Computed values

Ti₂Pd₃Ag [P4/mmm, tetragonal] by EAM (force field) → Hill shear modulus 33.58 GPa, Young's modulus (Voigt–Reuss–Hill average) 92.58 GPa, C11 183.3 GPa, C12 78.24 GPa, C13 117.4 GPa, C33 150.6 GPa
HfZr3TiN5 [I4mm] by PET-OMat-S (machine-learned potential) → Hill shear modulus 133.4 GPa, Young's modulus (Voigt–Reuss–Hill average) 337.9 GPa, C11 415.9 GPa, C12 196.1 GPa, C13 118.4 GPa, C33 475.5 GPa
Ca₄CuNi₃Si₈ [C2/m, monoclinic] by PET-OMat-S (machine-learned potential) → Hill shear modulus 39.51 GPa, Young's modulus (Voigt–Reuss–Hill average) 101.4 GPa, maximum zone-centre phonon frequency ω_max of the modelled cell 366.1 cm-1, CaNiSi₂–CaCuSi₂ mixing energy (P63/mmc endmembers as reference) -5.184 meV atom⁻¹, ν (Hill average) 0.283, longitudinal acoustic velocity (polycrystalline average) 5.990 km/s
CuAgIn4As2Te4 [C222] by r²SCAN → Hill shear modulus 20.23 GPa, Young's modulus (Voigt–Reuss–Hill average) 53.33 GPa, CuIn₂AsTe₂–AgIn₂AsTe₂ mixing energy (I4̄m2 endmembers as reference) 1.373 meV atom⁻¹, ν (Hill average) 0.318, longitudinal acoustic velocity (polycrystalline average) 3.619 km/s, polycrystalline shear wave velocity 1.869 km/s
CsTl₄I₅ [Immm, orthorhombic] by PBEsol → Hill shear modulus 5.91 GPa, Young's modulus (Voigt–Reuss–Hill average) 15.78 GPa, ν (Hill average) 0.335, longitudinal acoustic velocity (polycrystalline average) 1.983 km/s, polycrystalline shear wave velocity 0.987 km/s
V3SiC [Pnma] by PET-OMAD-S (machine-learned potential) → Hill shear modulus 129.0 GPa, Young's modulus (Voigt–Reuss–Hill average) 321.6 GPa, ν (Hill average) 0.246, longitudinal acoustic velocity (polycrystalline average) 8.196 km/s, polycrystalline shear wave velocity 4.755 km/s, elastic-constant Debye temperature T_D 701.5 K
CsHg₂TlSe₄ [I222, orthorhombic] by PBEsol → Hill shear modulus 7.68 GPa, Young's modulus (Voigt–Reuss–Hill average) 19.70 GPa, maximum zone-centre phonon frequency ω_max of the modelled cell 239.1 cm-1, median ħω of optical transitions 3.787 eV, ν (Hill average) 0.282, longitudinal acoustic velocity (polycrystalline average) 1.968 km/s
Ca₂H₃Br [P3̄m1, trigonal] by PET-OMat-S (machine-learned potential) → Hill shear modulus 26.40 GPa, Young's modulus (Voigt–Reuss–Hill average) 65.37 GPa, ν (Hill average) 0.238, longitudinal acoustic velocity (polycrystalline average) 5.095 km/s, polycrystalline shear wave velocity 2.987 km/s, elastic-constant Debye temperature T_D 397.5 K
LaPTe [Pnma, orthorhombic] by PBEsol → Hill shear modulus 34.89 GPa, Young's modulus (Voigt–Reuss–Hill average) 89.02 GPa, ν (Hill average) 0.276, longitudinal acoustic velocity (polycrystalline average) 4.238 km/s, polycrystalline shear wave velocity 2.358 km/s, elastic-constant Debye temperature T_D 263.1 K
Sr₆N₂BiSb [Fm3̄m, cubic] by PBEsol → Hill shear modulus 40.61 GPa, Young's modulus (Voigt–Reuss–Hill average) 95.48 GPa, maximum zone-centre phonon frequency ω_max of the modelled cell 385.3 cm-1, Sr₃NBi–Sr₃NSb mixing energy (Pm3̄m endmembers as reference) 0.597 meV atom⁻¹, ν (Hill average) 0.176, longitudinal acoustic velocity (polycrystalline average) 4.395 km/s
La₂Cu₂O₅ [C2/m, monoclinic] by SevenNet-0 (machine-learned potential) → Hill shear modulus 43.80 GPa, Young's modulus (Voigt–Reuss–Hill average) 115.5 GPa, ν (Hill average) 0.318, longitudinal acoustic velocity (polycrystalline average) 5.117 km/s, polycrystalline shear wave velocity 2.642 km/s, elastic-constant Debye temperature T_D 363.2 K
Zn₃PbS₄ [Pm3̄m, cubic] by SevenNet-l3i5 (machine-learned potential) → Hill shear modulus 30.93 GPa, Young's modulus (Voigt–Reuss–Hill average) 81.54 GPa, maximum zone-centre phonon frequency ω_max of the modelled cell 267.9 cm-1, ν (Hill average) 0.318, longitudinal acoustic velocity (polycrystalline average) 4.537 km/s, polycrystalline shear wave velocity 2.343 km/s
CoPt₂Cu₂ [R3m, rhombohedral] by MACE-MPA-0 (machine-learned potential) → Hill shear modulus 71.68 GPa, Young's modulus (Voigt–Reuss–Hill average) 191.1 GPa, C11 328.3 GPa, C12 148.4 GPa, C13 117.0 GPa, C33 301.0 GPa
Ti₂Ni₃Cu [P3̄m1, trigonal] by EAM (force field) → Hill shear modulus 27.44 GPa, Young's modulus (Voigt–Reuss–Hill average) 76.51 GPa, C11 210.8 GPa, C12 89.73 GPa, C13 59.39 GPa, C33 245.8 GPa
Au₂Ag₃Cu₂ [Cmmm, orthorhombic] by PET-OMAD-S (machine-learned potential) → Hill shear modulus 38.56 GPa, Young's modulus (Voigt–Reuss–Hill average) 105.6 GPa, ν (Hill average) 0.369, longitudinal acoustic velocity (polycrystalline average) 3.768 km/s, polycrystalline shear wave velocity 1.714 km/s, elastic-constant Debye temperature T_D 231.9 K
Zn₄Hg₄SeSTe₆ [Cm, monoclinic] by Stillinger-Weber (force field) → Hill shear modulus 18.30 GPa, Young's modulus (Voigt–Reuss–Hill average) 48.99 GPa, maximum zone-centre phonon frequency ω_max of the modelled cell 390.4 cm-1, Zn₂Hg₂STe₃–Zn₂Hg₂SeTe₃ mixing energy (R3m endmembers as reference) -0.267 meV atom⁻¹, ν (Hill average) 0.339, longitudinal acoustic velocity (polycrystalline average) 3.292 km/s